Crystal, Space group, System, Method, Remark, Gallium-69 contact hyperfine constant [MHz], Ga-69 dipolar hyperfine constant A_dip (A∥ = A_iso + 2A_dip) [MHz]
monoclinic Ga2O3, -, "arsenic replacing oxygen, charge +2, spin 1/2, on the O site with 3 Ga at a mean 1.91 Å, about C1 symmetry, nucleus: Ga with 4 O at 1.82 to 1.89 Å, 3.06 Å from the atom with the most spin", PBEsol on HSE06 geometries, this charge is never the stable one; the isotropic part lacks core polarization, -16.3, 0.72
InGaZnO4, P2/m, "Zn on Ga's site next to Zn on Ga's site, Ga and Zn ordered in rows, charge 0, spin 1, about C2h symmetry, nucleus: Ga with 5 O at 1.86 to 2.20 Å, 3.8 Å from the atom with the most spin, mean of 4 alike", HSE06, the isotropic part lacks core polarization, -3.04, 0.21